First-principles data

La3Ni7Cu2 (C2/m), (100) surface, 12.3 Å film by HSE06 hybrid DFT → mean density of states in a window of roughly ±0.2 eV centred on EF 0.422 states/eV per atom
Ag1 Pt1, thin film exposing the (110) face, ~8 Å thick ({100} of the parent cubic lattice), outermost Ag replaced by Cu by r2SCAN meta-GGA → mean density of states in a window of roughly ±0.2 eV centred on EF 0.662 states/eV per atom
Au1 Se5 Y6 (C2/m), (010) slab, thickness t = 18.2 Å by HSE06 hybrid DFT → mean density of states in a window of roughly ±0.2 eV centred on EF 0.305 states/eV per atom
Hf1 Se8 Sn1 Ta2 (P2/m), 2D sheet, 2 layers thick by r²SCAN+rVV10 → mean density of states in a window of roughly ±0.2 eV centred on EF 0.212 states/eV per atom
Mo2 Se6 Ta1 (Cm) by r²SCAN+rVV10 → mean density of states in a window of roughly ±0.2 eV centred on EF 0.362 states/eV per atom
Cu2 Mg1 Sc1, thin film exposing the (10-10) face, film thickness ~11 Å, plane indexed on the ordered lattice, Ag replacing the outermost Cu atoms by HSE06 hybrid DFT → mean density of states in a window of roughly ±0.2 eV centred on EF 0.519 states/eV per atom
B2 La1 N1 Rh2 (I4/mmm), (100) slab, thickness t = 9.7 Å by r²SCAN+rVV10 → mean density of states in a window of roughly ±0.2 eV centred on EF 0.255 states/eV per atom
Au1 Si1 Y1 (P-6m2), (11-20) slab, thickness t = 4.3 Å by DFT-LDA → mean density of states in a window of roughly ±0.2 eV centred on EF 0.946 states/eV per atom
Ag8 Al1 (I4/mmm), (001) slab, thickness t = 8.1 Å by r²SCAN+SOC (remark: doubtful: the k-mesh, or the interpolation on it, may be too coarse) → mean density of states in a window of roughly ±0.2 eV centred on EF 0.363 states/eV per atom
Co3 Fe2 Mn2 (Imm2), (100) slab, thickness t = 6.1 Å by r2SCAN meta-GGA → mean density of states in a window of roughly ±0.2 eV centred on EF 0.865 states/eV per atom, spin polarization near EF -43.52 %, largest atomic spin magnetic moment 3.856 Bohr magnetons
Al3 Ga8 (C2/m), (100) slab, thickness t = 12.8 Å by HSE06 hybrid DFT (remark: doubtful) → mean density of states in a window of roughly ±0.2 eV centred on EF 0.298 states/eV per atom
Cu2 Sc2 Zn1 (P4/mbm) by DFT (PBEsol) → mean density of states in a window of roughly ±0.2 eV centred on EF 0.925 states/eV per atom
Ni1 Pt1 (I4_1/amd), (001) slab, thickness t = 9.5 Å by HSE06 hybrid DFT → mean density of states in a window of roughly ±0.2 eV centred on EF 0.342 states/eV per atom, spin polarization near EF -45.97 %, largest atomic spin magnetic moment 1.397 Bohr magnetons
Au2 In1 Sb1 (P4/mmm), (110) slab, thickness t = 11.2 Å by r2SCAN meta-GGA → mean density of states in a window of roughly ±0.2 eV centred on EF 0.376 states/eV per atom
Pt1 U1 (R-3m), (11-20) slab, thickness t = 4.3 Å by PBEsol+SOC → mean density of states in a window of roughly ±0.2 eV centred on EF 2.398 states/eV per atom, largest atomic spin magnetic moment 2.014 Bohr magnetons, magnitude of the largest atomic orbital magnetic moment 1.375 Bohr magnetons
Ca1 La2 Pd2 (P4/mbm) by r2SCAN meta-GGA → mean density of states in a window of roughly ±0.2 eV centred on EF 0.829 states/eV per atom
Mg1 Zn1 Zr4 (P4/mmm), (110) slab, thickness t = 6.6 Å by DFT-LDA → mean density of states in a window of roughly ±0.2 eV centred on EF 1.182 states/eV per atom
Cu2 Nb1, thin film exposing the (110) face, ~10 Å thick ({100} of the parent cubic lattice), outermost Cu replaced by Ru by DFT (PBEsol) → mean density of states in a window of roughly ±0.2 eV centred on EF 0.843 states/eV per atom
Al1 Mg3 Y3 Zn2 (P-62m), (10-10) slab, thickness t = 19.7 Å by HSE06 hybrid DFT → mean density of states in a window of roughly ±0.2 eV centred on EF 0.572 states/eV per atom
Fe4 Ni5 Pd4, thin film exposing the (100) face, film thickness ~9 Å, plane indexed on the ordered lattice, Pt replacing the outermost Fe atoms by DFT (PBEsol) → mean density of states in a window of roughly ±0.2 eV centred on EF 0.969 states/eV per atom, spin polarization near EF -47.77 %, largest atomic spin magnetic moment 3.126 Bohr magnetons
Al6 Cu1 Ru2 (C2/m), (100) slab, thickness t = 8.4 Å by r2SCAN meta-GGA → mean density of states in a window of roughly ±0.2 eV centred on EF 0.334 states/eV per atom
PdNi2Zn3, (110) film, about 8 Å thick by BEEF-vdW (remark: doubtful) → mean density of states in a window of roughly ±0.2 eV centred on EF 0.600 states/eV per atom
Li3TbBi2 (P-3m1) by EV93 → mean density of states in a window of roughly ±0.2 eV centred on EF 0.786 states/eV per atom, spin polarization near EF -89.50 %, largest atomic spin magnetic moment 5.646 Bohr magnetons
Sn2 Sr1 Zn1 (P2_1/m), (010) slab, thickness t = 13.5 Å by r²SCAN+D3(BJ)-ATM → mean density of states in a window of roughly ±0.2 eV centred on EF 0.303 states/eV per atom